| Formula | Space group | Case | Functional | Remark | CBM effective mass [m_e] |
|---|---|---|---|---|---|
| Al$_{3}$Ga$_{2}$P$_{3}$As$_{2}$ | Cm | under biaxial strain of -1.5% in the (100) plane | PBE+D3 | - | 0.35 |
| LiAsF$_{4}$ | C2/m | - | r2SCAN+D3(BJ) | doubtful | 1.26 |
| hexagonal La2O2S | P-3m1 | -1.2% biaxial strain in the (10-10) plane | PBE | doubtful | 1.08 |
| CuLi$_{2}$Br$_{3}$ | P-3m1 | - | AM05 | - | 0.30 |
| Pb2F2ClBr | P4mm | +3% uniaxial strain along [100] | r2SCAN | - | 0.45 |
| WMo3S4Se4 | Cm | +4.5% uniaxial strain along [001] | LDA | - | 0.68 |
| MgGe$_{2}$Sn$_{3}$O$_{6}$ | P4mm | constrained to the MgCd$_{2}$Sn$_{3}$O$_{6}$ lattice | rev-vdW-DF2 | - | 0.69 |
| germanium difluoride | Pnma | +1.5% biaxial strain parallel to (001), zero out-of-plane strain | PBE+D3(BJ) | - | 1.06 |
| Ba2ZrPbO6 | I4/m | - | PBEsol | - | 0.37 |
| GaBN$_{2}$ | P-62m | - | GLLB-SC | - | 0.51 |
| AlB$_{5}$N$_{6}$ | P-62m | [1-100] axis strained by +3%, remaining dimensions unchanged | r2SCAN+D3(BJ) | doubtful | 0.75 |
| RbTlH$_{2}$ | P4/mmm | - | vdW-DF-C09 | - | 0.20 |